Ba$_{2}$ZnGe$_{3}$ (space group P6/mmm) | r²SCAN+rVV10 | net magnetic moment: 0.00 μB per atom
La$_{2}$PdH$_{4}$O$_{2}$ (space group Cmce) | r²SCAN | density: 6.21 g/cm³ | cohesive energy: 4.71 eV/atom
FeCo$_{2}$Ir$_{5}$ (space group C2/m) | r²SCAN | largest atomic moment: 3.22 μB | magnetisation: 0.00 T | size of the spin polarisation at Fermi level: 0.0 % | lead of parallel spins over the best other order: -62.9 meV per magnetic atom
Nb$_{3}$Co$_{4}$Si$_{4}$ (space group Immm) | GGA-PBE | shear modulus: 120 GPa | Young's modulus: 304 GPa